Computed values

interstitial H at the asymmetric 70° grain boundary (10 -6 -4 1)/(8 -6 -2 -9) in hcp Ru, site ranked 1 of 112 from the most stable by a learned potential, 0.99 solute atoms per nm²
functional: DFT-r2SCAN
remark: not checked against measurements
segregation energy E_seg, referenced to the lowest-energy site in bulk Ru (negative means segregation is favorable): -0.42 eV